Simulation summary

| Compound | Space group | System | Theory | Remark | Result |
|---|---|---|---|---|---|
| beta-Si3N4 | P63/m | O on N's site next to Si on N's site, in its lowest form at each charge | HSE | the supercell may bias an open shell's anisotropy; not checked against measurements | CTL (-1/-2) referenced to the valence band edge, cell volume changed hydrostatically by -1.5% 4.305 eV; CTL (-1/-2) referenced to the valence band edge, cell volume changed hydrostatically by +1.5% 4.319 eV; (-1/-2) charge transition level above the VBM at -1% strain under uniaxial stress along [100], most favorable defect orientation 4.404 eV; (-1/-2) charge transition level above the VBM at +1% strain under uniaxial stress along [100], most favorable defect orientation 4.252 eV |
| beta-Ga2O3 | C2/m, No. 12 | F–Mg complex (F_O–Mg_Ga), in its lowest form at each charge | HSE | the supercell may bias an open shell's anisotropy; not checked against measurements | CTL (+1/0) referenced to the valence band edge, cell volume changed hydrostatically by -1.5% 0.475 eV; CTL (+1/0) referenced to the valence band edge, cell volume changed hydrostatically by +1.5% 0.518 eV; Fermi level above EV at which the stable charge state changes between +1 and 0, with -2% biaxial strain in the (001) plane 0.475 eV; Fermi level above EV at which the stable charge state changes between +1 and 0, with +2% biaxial strain in the (001) plane 0.417 eV; CTL (+1/0) referenced to the valence band edge at -1% strain, uniaxial loading along [100] 0.501 eV; CTL (+1/0) referenced to the valence band edge at +1% strain, uniaxial loading along [100] 0.489 eV |
| C | Fd-3m | Al on C's site next to O on C's site, in its lowest form at each charge | HSE | - | CTL (0/-1) referenced to the valence band edge, cell volume changed hydrostatically by -1.5% 2.946 eV; CTL (0/-1) referenced to the valence band edge, cell volume changed hydrostatically by +1.5% 2.976 eV; (0/-1) transition level above the valence band maximum under -2% biaxial (001) in-plane strain, for the lowest-energy orientation 2.485 eV; (0/-1) transition level above the valence band maximum under +2% biaxial (001) in-plane strain, for the lowest-energy orientation 2.610 eV; (0/-1) charge transition level above the VBM at -1% strain under uniaxial stress along [110], most favorable defect orientation 2.772 eV; (0/-1) charge transition level above the VBM at +1% strain under uniaxial stress along [110], most favorable defect orientation 2.861 eV |
| diamond cubic Si | Fd-3m, No. 227 | interstitial Fe atom, in its lowest form at each charge | HSE | - | CTL (+1/0) referenced to the valence band edge, cell volume changed hydrostatically by -1.5% 0.697 eV; CTL (+1/0) referenced to the valence band edge, cell volume changed hydrostatically by +1.5% 0.778 eV; (+1/0) transition level above the valence band maximum under -2% biaxial (001) in-plane strain, for the lowest-energy orientation 0.574 eV; (+1/0) transition level above the valence band maximum under +2% biaxial (001) in-plane strain, for the lowest-energy orientation 0.637 eV; (+1/0) charge transition level above the VBM at -1% strain under uniaxial stress along [110], most favorable defect orientation 0.651 eV; (+1/0) charge transition level above the VBM at +1% strain under uniaxial stress along [110], most favorable defect orientation 0.718 eV |
| monoclinic HfO2 | P21/c | F on O's site next to N on O's site, in its lowest form at each charge | HSE | the pair may not be bound; the supercell may bias an open shell's anisotropy; its two charges lie on unlike sites or axes; not checked against measurements | CTL (+3/0) referenced to the valence band edge, cell volume changed hydrostatically by -1.5% 1.486 eV; CTL (+3/0) referenced to the valence band edge, cell volume changed hydrostatically by +1.5% 1.522 eV; Fermi level above EV at which the stable charge state changes between +3 and 0, with -2% biaxial strain in the (001) plane 1.553 eV; Fermi level above EV at which the stable charge state changes between +3 and 0, with +2% biaxial strain in the (001) plane 1.518 eV; CTL (+3/0) referenced to the valence band edge at -1% strain, uniaxial loading along [100] 1.521 eV; CTL (+3/0) referenced to the valence band edge at +1% strain, uniaxial loading along [100] 1.476 eV |
| zinc-blende InP | - | H–H complex (H_i–H_i), in its lowest form at each charge | HSE | the pair may not be bound | CTL (+2/0) referenced to the valence band edge, cell volume changed hydrostatically by -1.5% 0.114 eV; CTL (+2/0) referenced to the valence band edge, cell volume changed hydrostatically by +1.5% 0.269 eV; (+2/0) transition level above the valence band maximum under -2% biaxial (001) in-plane strain, for the lowest-energy orientation 0.056 eV; (+2/0) transition level above the valence band maximum under +2% biaxial (001) in-plane strain, for the lowest-energy orientation 0.175 eV; (+2/0) charge transition level above the VBM at -1% strain under uniaxial stress along [110], most favorable defect orientation 0.126 eV; (+2/0) charge transition level above the VBM at +1% strain under uniaxial stress along [110], most favorable defect orientation 0.198 eV |
| MgO | Fm-3m | vacancy of Mg, in its lowest form at each charge | HSE | the supercell may bias an open shell's anisotropy; not checked against measurements | CTL (0/-1) referenced to the valence band edge, cell volume changed hydrostatically by -1.5% 0.760 eV; CTL (0/-1) referenced to the valence band edge, cell volume changed hydrostatically by +1.5% 0.743 eV; (0/-1) transition level above the valence band maximum under -2% biaxial (001) in-plane strain, for the lowest-energy orientation 0.732 eV; (0/-1) transition level above the valence band maximum under +2% biaxial (001) in-plane strain, for the lowest-energy orientation 0.727 eV; (0/-1) charge transition level above the VBM at -1% strain under uniaxial stress along [110], most favorable defect orientation 0.730 eV; (0/-1) charge transition level above the VBM at +1% strain under uniaxial stress along [110], most favorable defect orientation 0.709 eV |
| 3C-SiC | F-43m, No. 216 | interstitial N atom, in its lowest form at each charge | HSE | the spin is unsure; not checked against measurements | CTL (+1/0) referenced to the valence band edge, cell volume changed hydrostatically by -1.5% 1.140 eV; CTL (+1/0) referenced to the valence band edge, cell volume changed hydrostatically by +1.5% 1.096 eV; (+1/0) transition level above the valence band maximum under -2% biaxial (001) in-plane strain, for the lowest-energy orientation 1.011 eV; (+1/0) transition level above the valence band maximum under +2% biaxial (001) in-plane strain, for the lowest-energy orientation 1.058 eV; (+1/0) charge transition level above the VBM at -1% strain under uniaxial stress along [110], most favorable defect orientation 1.040 eV; (+1/0) charge transition level above the VBM at +1% strain under uniaxial stress along [110], most favorable defect orientation 1.097 eV |